Calculated properties

## Sr3InO (Pm-3m), no spin
r²SCAN results
B_0: 43 GPa

## ReOsO₆ (P4/mmm)
r²SCAN results
B_0: 259 GPa

## EuB8O7N4 (P1)
r²SCAN results
B_0: 77 GPa

## Ti3Pd3Si2P (P-62m)
r²SCAN results
B_0: 175 GPa

## KMo2O4 (P-1)
r2SCAN+rVV10 results
B_0: 104 GPa

## IrLaSi₃ (I4mm)
PBE results
B_0: 123 GPa

## V2Ru4BeAs (P4/mmm)
r²SCAN results
B_0: 257 GPa

## Eu2ScSbO6 (C2/m)
r²SCAN results
B_0: 161 GPa

## SrIF (P4/nmm)
r2SCAN+rVV10 results
B_0: 25 GPa

## V₄Fe₂O₁₃ (P2₁/c)
r2SCAN+U results
B_0: 43 GPa

## Ho2CoPa4O14 (C2)
r2SCAN+U results
B_0: 200 GPa

## Hg2Br3Cl (Pmc21)
r2SCAN+rVV10 results
B_0: 12 GPa